Simulation summary

Formula	Space group	Case	Functional	Remark	Formation enthalpy [eV per atom]
tetragonal UAsTe	P4/nmm	-	DFT-LDA	-	-0.5
CoPt2Ni	I4/mmm	-	HSE06 hybrid DFT	doubtful: it includes the strain energy of another functional's geometry	-0.4
L12 VPd3	-	-	DFT-LDA	doubtful: it includes the strain energy of another functional's geometry	-0.2
RuPtNi2	P4/mmm	-	HSE06 hybrid DFT	doubtful: it includes the strain energy of another functional's geometry	0.1
tetragonal ordered Mg0.2Hg0.8O	I4/m	-	MACE-MPA-0 (machine-learned potential)	-	-0.8
tetragonal CaRuB (calcium ruthenium boride)	P4/nmm	-	mBEEF	doubtful: it includes the strain energy of another functional's geometry	-0.3
cubic LaYRuPd intermetallic	F-43m	-	HSE06 hybrid DFT	doubtful: it includes the strain energy of another functional's geometry	-0.6
monoclinic Sc4AuSe3 (scandium gold selenide)	P2/c	-	DFT (PBEsol)	-	-1.4
β-lutetium pyrosilicate	-	-	DFT (PBEsol)	-	-3.3
Rb2Te5	C2/m	-	r2SCAN meta-GGA	-	-0.7
tetragonal BaPdSiGe2	I4mm	-	r2SCAN+SOC	doubtful: it includes the strain energy of another functional's geometry	-0.5
trigonal Ca3Cu6As3Sb2P	P31m	-	r2SCAN meta-GGA	-	-0.5
orthorhombic Ti3CN2	Cmcm	-	rVV10	doubtful: it includes the strain energy of another functional's geometry	-1.5
monoclinic KAuCl2 (potassium gold chloride)	C2/m	-	HSE06 hybrid DFT	-	-1.2
monoclinic Cu4TiSiSe2Te4	Cm	-	DFT (PBEsol)	-	-0.2
tetragonal LaNi4Zn2 intermetallic	I4/mmm	-	vdW-DF2	doubtful: it includes the strain energy of another functional's geometry	-0.2
monoclinic ZrTe2S	P2_1/m	-	LAK	doubtful: it includes the strain energy of another functional's geometry	-0.9
MgHgZn2Se3S	Cm	-	SevenNet-l3i5 (machine-learned potential)	-	-0.7
cubic ZrSc3Co8Al4 intermetallic	Pm-3m	-	HSE06 hybrid DFT	doubtful	-0.4
orthorhombic Co3Ni intermetallic	Pmmn	-	TM	doubtful: it includes the strain energy of another functional's geometry	0.0
LaCrSe3	Pnma	-	PET-OMat-S (machine-learned potential)	-	-1.3
monoclinic GaAlBAs3	Cm	-	DFT-LDA	doubtful: it includes the strain energy of another functional's geometry	-0.1
monoclinic Cs4TeSSe4	Cm	-	r2SCAN meta-GGA	-	-1.0
tetragonal Fe4NiAl5 intermetallic	P4/mmm	-	r2SCAN meta-GGA	doubtful: it relaxed to a cell whose proportions differ from the given one's by over 8%	-0.2
orthorhombic Hf3ZrP3O	Imma	-	r2SCAN meta-GGA	-	-1.5
trigonal MnNi3Ga2 intermetallic	P-3m1	-	DFT-LDA	doubtful: it includes the strain energy of another functional's geometry	-0.3
high-temperature barium germanate	-	-	r2SCAN meta-GGA	-	-2.5
monoclinic Ag2CdP2S6	C2/c	nanosheet, thickness 1 layer	MACE-MPA-0+D3(BJ) (machine-learned potential)	-	-0.3
tetragonal HfRhNiZn intermetallic	I-4m2	-	AM05	doubtful: it includes the strain energy of another functional's geometry	-0.6
monoclinic potassium tetrachloroferrate(III) (KFeCl4)	P2_1/c	-	r2SCAN+rVV10	doubtful: it includes the strain energy of another functional's geometry	-1.6
monoclinic Nb2MoAl12 intermetallic	Cm	-	r2SCAN meta-GGA	-	-0.2
rhombohedral BaSrTlInI6	R3	-	MS2	doubtful: it includes the strain energy of another functional's geometry	-1.4